Simulation summary

crystal & space group & system & functional & remark & result \\
\hline
Rh2In9 & P21/c & Co substituting for Rh, 1 in 8 & HSE & - & density of states within about 0.4 eV of the Fermi level 0.275 states/eV per atom \\
Ta$_3$Mo$_2$Rh & P4/mmm & W$_{\mathrm{Mo}}$, 1 in every 8 substituted & LDA & - & density of states within about 0.4 eV of the Fermi level 0.658 states/eV per atom \\
Sc$_8$RuPtPd$_4$Zn$_2$ & C2/m & - & HISS & - & density of states within about 0.4 eV of the Fermi level 0.415 states/eV per atom \\
rock-salt hafnium nitride & - & Zr$_{\mathrm{Hf}}$, 1 in every 27 substituted & r2SCAN+SOC & - & density of states within about 0.4 eV of the Fermi level 0.279 states/eV per atom \\
NiCu2Zn3 & P-3m1 & - & MS-B86bl & - & density of states within about 0.4 eV of the Fermi level 0.346 states/eV per atom \\
Y$_2$ScZr$_3$N$_6$ & C2/m & - & r²SCAN & - & density of states within about 0.4 eV of the Fermi level 0.248 states/eV per atom \\
ZnIn$_2$ & Fm$\bar{3}$m & - & HSE & doubtful & density of states within about 0.4 eV of the Fermi level 0.269 states/eV per atom \\
Pt$_3$B & P222$_1$ & Al$_{\mathrm{B}}$, 1 in every 8 substituted & vdW-DF2 & - & density of states within about 0.4 eV of the Fermi level 0.486 states/eV per atom \\
Mg$_5$Pt$_4$Zn$_4$ & P$\bar{1}$ & - & AM05 & - & density of states within about 0.4 eV of the Fermi level 0.290 states/eV per atom \\
CaGa$_2$Al & Pnma & - & LDA & - & density of states within about 0.4 eV of the Fermi level 0.306 states/eV per atom \\
MgTiTa & P4/nmm & Sc$_{\mathrm{Ta}}$, 1 in every 8 substituted & GGA-PBEsol & - & density of states within about 0.4 eV of the Fermi level 1.033 states/eV per atom \\
Mn$_2$CoS$_3$O$_3$ & Cm & - & r²SCAN & doubtful: the run may have ended in a false, metastable or unconverged electronic or spin state & density of states within about 0.4 eV of the Fermi level 0.472 states/eV per atom; spin polarisation near the Fermi level -17.09 % \\
HfPt$_9$Sn$_2$ & P4/mmm & - & GGA-PBEsol & - & density of states within about 0.4 eV of the Fermi level 0.312 states/eV per atom \\
Hf$_3$Ir$_5$B$_2$ & P4/mbm & - & r²SCAN & - & density of states within about 0.4 eV of the Fermi level 0.279 states/eV per atom \\
ZrIrNiAl & F$\bar{4}$3m & - & r²SCAN & - & density of states within about 0.4 eV of the Fermi level 0.639 states/eV per atom \\
Ti$_4$ZnGeC$_2$ & P$\bar{6}$m2 & N$_{\mathrm{C}}$, 1 in every 8 substituted & r²SCAN & - & density of states within about 0.4 eV of the Fermi level 0.451 states/eV per atom \\
Ta$_2$Nb$_4$C$_3$ & Cm & - & rev-vdW-DF2 & - & density of states within about 0.4 eV of the Fermi level 0.459 states/eV per atom \\
As2Te5 & C2/m & - & LDA & - & density of states within about 0.4 eV of the Fermi level 0.248 states/eV per atom \\
Mg$_6$InSn & P4/mmm & Tl$_{\mathrm{In}}$, 1 in every 8 substituted & GGA-PBEsol & doubtful & density of states within about 0.4 eV of the Fermi level 0.432 states/eV per atom \\
La$_3$TiAlS$_7$ & P6$_3$ & - & OFR2 & doubtful: the cell's symmetry or starting geometry may have kept it from a lower structure & density of states within about 0.4 eV of the Fermi level 0.228 states/eV per atom; spin polarisation near the Fermi level 81.11 % \\
LiNiH$_3$ & Pm$\bar{3}$m & neutral V$_{\mathrm{H}}$, 40-site supercell & WC & doubtful & density of states within about 0.4 eV of the Fermi level 0.169 states/eV per atom \\
Sc$_4$TiAl$_3$ & P4/mmm & Lu$_{\mathrm{Sc}}$, 1 in every 16 substituted & HSE & - & density of states within about 0.4 eV of the Fermi level 0.373 states/eV per atom; spin polarisation near the Fermi level -6.99 %; net spin moment of the cell 14.44 μB; largest spin moment on one atom 2.028 μB \\
PuI3 & Cmcm & - & rVV10 & doubtful & density of states within about 0.4 eV of the Fermi level 1.297 states/eV per atom; spin polarisation near the Fermi level 99.32 % \\
auricupride (AuCu$_3$) & - & Ga$_{\mathrm{Cu}}$, 1 in every 24 substituted & r²SCAN & doubtful & density of states within about 0.4 eV of the Fermi level 0.289 states/eV per atom \\